Computed values

HSE06 predicts that Ga4InP2As3 (space group Imm2, orthorhombic) (-3% biaxial strain in the (001) plane) has a first-shell Ga bond distance (max.) of 2.429 angstrom and a relative change in the (001) interplanar spacing of 2.478 %.
HSE06 predicts that Al3GaP2As2 (space group Amm2, orthorhombic) (-2.4% biaxial strain in the (010) plane) has a first-shell Ga bond distance (max.) of 2.431 angstrom and a relative change in the (010) interplanar spacing of 1.555 %.
r²SCAN predicts that AlGa4Sb5 (space group Cm, monoclinic) (+1.5% uniaxial strain along [0001]) has a first-shell Ga bond distance (max.) of 2.683 angstrom and a mean transverse strain ε_trans of -0.265 %.
PBEsol predicts that Ga6Ni5Mn (space group Immm, orthorhombic) (+1% biaxial strain in the (001) plane) (remark: not the ground state) has a first-shell Ga bond distance (max.) of 3.089 angstrom and a relative change in the (001) interplanar spacing of -0.957 %.
HSE06 gives Ga3Al2N3As2 (space group C2, monoclinic) (-3% biaxial strain in the (001) plane) a first-shell Ga bond distance (max.) of 2.045 angstrom and a relative change in the (001) interplanar spacing of 2.645 %.
r²SCAN predicts that La2Cu2AlInGa4 (space group Pmm2) has a first-shell Ga bond distance (max.) of 3.045 angstrom.
r²SCAN gives GaSc2N3 (space group Cmcm) a first-shell Ga bond distance (max.) of 2.254 angstrom.
r²SCAN predicts that Y3GaSe4S2 (space group P1) has a first-shell Ga bond distance (max.) of 2.438 angstrom.